{"compound": "bare α-Fe2O3(01-12)", "system": "top Fe atom (originally bonded to 5 O) carrying 3 HCOO (the surface has 3 H on its O atoms), 1.35 nm² cell", "method": "r²SCAN+rVV10", "remark": "a state may be metastable", "Bader charge q of the iron atom [e]": 1.89, "total Bader charge on the ligands [e]": -2.11, "outward shift of the Fe atom [Å]": 1.20, "bond length from the Fe atom to its nearest bonded surface atom [Å]": 1.94, "remaining surface coordination of the Fe atom, ligands excluded": 3}